Formula & Symmetry & Theory & Result \\
\hline
thallium magnesium chloride & No. 221 & r²SCAN, of the electrons alone, at long wavelengths & birefringence 0.000; refractive index 1.883 \\
cubic perovskite rubidium lead fluoride & No. 221 & r²SCAN, of the electrons alone & birefringence 0.000; refractive index 1.649 \\
Ba2Ta2O7 & Cmcm & r²SCAN, of the electrons alone, at long wavelengths & birefringence 0.120; refractive index 2.085 \\
NaBi$_3$O$_4$Cl$_2$ & No. 38 & r²SCAN, of the electrons alone, at long wavelengths & birefringence 0.166; refractive index 2.180 \\
K2TiS3 & C2/c & r²SCAN, of the electrons alone, at long wavelengths & birefringence 0.662; refractive index 2.199 \\
half-Heusler lithium zinc phosphide & - & r²SCAN, of the electrons alone, at long wavelengths & birefringence 0.000; refractive index 2.956 \\
Pb$_2$ZnO$_2$I$_2$ & No. 12 & r²SCAN, of the electrons alone, at long wavelengths & birefringence 0.287; refractive index 2.484 \\
NaSb(PO$_4$)$_2$ & No. 12 & r²SCAN, of the electrons alone, at long wavelengths & birefringence 0.076; refractive index 1.665 \\
NbOI$_2$Cl & No. 5 & r²SCAN, of the electrons alone, at long wavelengths & birefringence 0.175; refractive index 2.394 \\
ordered NbPtGa$_{0.5}$Al$_{0.5}$ & No. 115 & HSE06, of the electrons alone, at long wavelengths & birefringence 0.013; refractive index 4.590 \\
YAgS$_2$ & No. 109 & r²SCAN, of the electrons alone, at long wavelengths & birefringence 0.130; refractive index 2.634 \\
KAg2As & P4/nmm & r²SCAN, of the electrons alone, at long wavelengths & birefringence 0.900 \\
3R-zirconium dichloride & No. 160 & HSE06+D3, of the electrons alone, at long wavelengths & birefringence 1.395; refractive index 2.960 \\
LuSeCl & No. 59 & r²SCAN, of the electrons alone & birefringence 0.467; refractive index 2.140 \\
NaPb$_2$SbTe$_4$ & No. 8 & r²SCAN, of the electrons alone & birefringence 0.533; refractive index 4.394 \\
strontium tetrafluoroborate & No. 87 & r²SCAN, of the electrons alone, at long wavelengths & birefringence 0.001; refractive index 1.306 \\